{"compound": "near-interface regular Al–O bond, a-Al2O3 on a-SiO2", "system": "0.1 Å into the amorphous Al2O3 from interface 2, total charge 0, reaction: Al-O + H2 → Al-H + H-O", "method": "r²SCAN+rVV10", "remark": "one path at one site in one model; the bonds that change differ from those named; more than one step, with one saddle converged; not checked against measurements", "energy barrier from the initial state to the transition state [eV]": 1.97, "activation energy for the reverse reaction, E_a,r [eV]": 1.08}
{"compound": "model 2 of the SiO2/Si(001) interface", "system": "Si dangling bond (backed by three Si, a model of the Pb1 centre) near the interface, 1.1 Å into the Si from interface 2, total charge 0, reaction: Si• + HF → Si-F + H", "method": "r²SCAN", "remark": "one path at one site in one model; the released atom ends up bonded, not free; an end point may not be fully relaxed; not checked against measurements", "energy barrier from the initial state to the transition state [eV]": 1.28}